PBEsol predicts that an aluminum atom occupying a silicon lattice site (site 2 of 3) in Pt4GeSi3 (space group #6) (1 in 12) has an energy of substitution of -0.81 eV.
PBEsol predicts that an antimony atom occupying a tin lattice site in SnGe (space group #216) (1 in 16) has an energy of substitution of 0.64 eV.
PBE gives a zinc atom occupying an aluminum lattice site (site 1 of 2) in InAl2P3 (space group #156) (1 in 8) (remark: doubtful: it includes the strain energy of another functional's geometry) an energy of substitution of 1.34 eV.
MACE-MPA-0+D3(BJ) (machine-learned potential) gives an arsenic atom occupying a sulfur lattice site (site 1 of 3) in Hf2ZrS6 (space group #164) (1 in 24) an energy of substitution of 2.35 eV.
r2SCAN+rVV10 gives Ni substituting for Rh in CaRh2 (space group Fd-3m) (1 in 16) an energy of substitution of 0.23 eV.
PBEsol predicts that Ag substituting for Cu in CuCo2S4 (space group I41/amd) (1 in 4) has an energy of substitution of 0.80 eV.
PET-MAD-S 1.6 (machine-learned potential) gives a titanium atom occupying a tantalum lattice site in Ta3CN2 (space group #155) (1 in 12) an energy of substitution of -0.48 eV.
PBEsol gives an antimony atom occupying a germanium lattice site (site 3 of 3) in Ge3Si5 (space group #160) (1 in 12) an energy of substitution of 0.90 eV.
MACE-MPA-0 (machine-learned potential) predicts that B substituting for Si (site 2 of 2) in GeSi5N8 (space group I-4) (1 in 20) has an energy of substitution of 2.44 eV.
SevenNet-l3i5 (machine-learned potential) gives a bismuth atom occupying a tin lattice site (next to 6 S) in TiSn3S7Se (space group #8) (1 in 6) an energy of substitution of 0.79 eV.
r2SCAN predicts that a bismuth atom occupying a tin lattice site (next to 6 Au) in AuCuSn2 (space group #187) (1 in 16) (remark: doubtful) has an energy of substitution of 0.49 eV.
PBE gives a carbon atom occupying a nitrogen lattice site (next to 1 Al and 3 Ga) in GaAlN2 (space group #160) (1 in 14) an energy of substitution of 3.81 eV.